| formula | symmetry | system | theory | remark | result |
|---|---|---|---|---|---|
| TaSe₄ | No. 124 | - | LDA | doubtful | density of states within about 0.2 eV of the Fermi energy 0.284 states/eV per atom |
| Au₄MnHf | No. 12 | shear strain of +4.5% between the [010] and [100] directions | OFR2 | - | density of states within about 0.2 eV of the Fermi energy 0.353 states/eV per atom; spin polarisation in the vicinity of the Fermi level 22.00 %; maximum local spin moment 4.108 μB |
| AlZnPdRh | No. 99 | - | optB88-vdW | - | density of states within about 0.2 eV of the Fermi energy 0.319 states/eV per atom; average Fermi velocity 5.806 10⁵ m/s |
| WRuAl | P3112 | - | r2SCAN+D3(BJ)+SOC | - | density of states within about 0.2 eV of the Fermi energy 0.591 states/eV per atom |
| MoW₄C₅ | No. 187 | - | PBEsol | - | density of states within about 0.2 eV of the Fermi energy 0.158 states/eV per atom; Voigt–Reuss–Hill shear modulus 289.5 GPa; aggregate Young's modulus Y (VRH) 700.3 GPa; C11 721.8 GPa; C12 237.2 GPa; C13 186.9 GPa |
| V₃Hf | No. 225 | - | r2SCAN+SOC | - | density of states within about 0.2 eV of the Fermi energy 1.604 states/eV per atom; average Fermi velocity 3.446 10⁵ m/s |
| VFe4Pd | F-43m | - | rev-vdW-DF2 | doubtful | density of states within about 0.2 eV of the Fermi energy 0.931 states/eV per atom; spin polarisation in the vicinity of the Fermi level 1.15 %; maximum local spin moment 1.746 μB |
| IrNbZr₂ | No. 40 | - | r2SCAN+D3(BJ)-ATM | - | density of states within about 0.2 eV of the Fermi energy 0.917 states/eV per atom |